PET-OMat-S (machine-learned potential) run on Si₃P₄ (space group P6₃) finished: Hill-averaged shear modulus GH = 35.81 GPa, Hill-averaged Young's modulus = 92.58 GPa, ΔE (vs. I-43d phase) = 40.84 meV atom⁻¹, Hill-averaged Poisson ratio = 0.293, longitudinal sound velocity vl (polycrystalline) = 7.323 km s⁻¹, transverse elastic wave velocity in the polycrystal = 3.965 km s⁻¹
PBE run on CsMnI3 (space group P63/mmc), +1.2% shear strain between [1-100] and [0001] finished: mean NN distance = 3.163 Å, min. Cs–1NN distance = 4.185 Å, maximum distance from Cs to its first-shell neighbors = 4.338 Å
PBEsol run on MoReS2Se2, sheet, +1.5% biaxial strain in its plane finished: electronic DOS in a window of about ±0.2 eV centered on the Fermi energy = 0.520 states/eV per atom, strain-induced change in total energy = 4.432 meV atom⁻¹, avg. in-plane σ2D (tension > 0) = 1.570 N/m
PBEsol run on Zn₂SSe (space group Pmc2₁) finished: computed bandgap energy = 1.6 eV